[DFT-r2SCAN] Ca3Ag4Au4 in No. 71: unscreened Drude plasma frequency ħω_p = 4.22 eV, minimum unscreened plasma energy over polarizations = 3.83 eV, energy of the lowest-lying plasmon = 7.90 eV, Q_LSP (−ε′/ε″) at 633 nm = 0.94, solar absorptance of an opaque sample = 32 %, visible transmittance T_vis at a film thickness of 10 nm = 36 %
[DFT-r2SCAN] CaYPtAu in No. 38: formation energy from the elements = -1.03 eV per atom
[DFT-r2SCAN] Ca3Ni4Si4N3 in I4/mmm: Fermi-level DOS projected onto Ca 3d orbitals (per eV per Ca atom) = 0.16, Fermi-level DOS projected onto Ni 3d orbitals (per eV per Ni atom) = 0.34, Fermi-level DOS projected onto Si 3p orbitals (per eV per Si atom) = 0.26, Fermi-level DOS projected onto N 2p orbitals (per eV per N atom) = 0.12
[DFT-r2SCAN] Sr2LaNbO6 in No. 14: hole mass 23° off [101] = 3.6 mₑ, effective mass of holes in the b direction = 6.0 mₑ, hole mass 12° off [10−1] = 9.6 mₑ
[r2SCAN+U+rVV10] TlSrMnCl5 in No. 15: net magnetization = 0.00 Bohr magnetons per atom
[DFT-r2SCAN] Na4Pu3ZrS8 in No. 166: mean Bader charge on sodium atoms = 0.87 e, mean Bader charge on plutonium atoms = 1.73 e, mean Bader charge on zirconium atoms = 2.13 e, mean Bader charge on sulfur atoms = -1.35 e
[r2SCAN shifted to the HSE06 gap] CeY2PuO8 in No. 47: calculated absorption onset relative to the band gap = 0.51 eV, photon energy at which the direct absorption coefficient reaches 10 μm⁻¹ = 2.22 eV, optical absorption coefficient for vertical transitions at a wavelength of 589 nm = 0.39 per μm, ideal solar conversion efficiency of a 0.5 micron thick PV cell without phonon-assisted absorption = 15.4 %
[DFT-r2SCAN] Au2Si in No. 33: minimum Au–Si interatomic distance = 2.47 Å